| Compound | Space group | Case | Functional | Remark | Result |
|---|---|---|---|---|---|
| Ag₂CdSiSe₂Te₂ | Fmm2, orthorhombic | (001) biaxial strain, ε = +1% | PET-OMAD-S (machine-learned potential) | - | volume per atom 28 Å³/atom |
| Sc₃SbO₃ | C2/m, monoclinic | - | PBEsol | - | electronic DOS in a window of about ±0.4 eV centered on the Fermi energy 0.238 states/eV per atom |
| Hf₂VNi₃ | R3̄m, rhombohedral | - | HSE06 | - | electronic DOS in a window of about ±0.2 eV centered on the Fermi energy 0.708 states/eV per atom |
| Co2Ga2Sn | P-3m1 | - | SG4 | - | electronic DOS in a window of about ±0.2 eV centered on the Fermi energy 0.724 states/eV per atom |
| YIrAgAl₅ | C2/m, monoclinic | uniaxial strain ∥ [010]: +1% | SevenNet-0 (machine-learned potential) | - | volume per atom 18 Å³/atom |
| Ag₂WBr₆ | R3̄, rhombohedral | (0001) biaxial strain, ε = +0.75% | r2SCAN+rVV10 | - | cell parameter a 6.957 angstrom; lattice parameter c 17.37 angstrom; mass density 6.015 g cm⁻³; mean NN distance 2.578 angstrom; minimum first-shell distance around Br 2.522 angstrom; d_max from Br to its first coordination shell 3.005 angstrom |
| ilmenite NiTiO₃ | R3̄, rhombohedral | - | HSE06 | doubtful: two programs disagree under PBEsol | calculated bandgap 4.4 eV |
| LaV₂O₆ | C2/m, monoclinic | (010) biaxial strain, ε = -1.5% | vdW-DF2 | - | maximum site-projected spin moment 0.505 μB; strain energy per atom 2.077 meV/atom; average of the two in-plane principal stresses (tension taken as positive) -1.235 GPa |